Calculated properties

non-crystalline SiOCN with 11 atom % H (represented by Si40O40N18C10H14), reaction Si-C + HBr → Si-Br + H-C of one molecule with one Si-C bond, at one 1.86 Å bond picked as typical, with the attacked Si bonded to 2 O, 1 N and 1 C, and the leaving C to 2 H and 2 Si at angles of 109°, 110° and 112° to the bond, with the molecule beside it, before it reacts by r2SCAN+rVV10 (remark: the glass is a bond-switching model) → distance from the attacked Si to the leaving C 1.86 Å, distance from the attacked Si to the molecule's Br 4.23 Å, distance from the molecule's Br to the transferred H 1.43 Å, distance from the leaving C to the transferred H 5.60 Å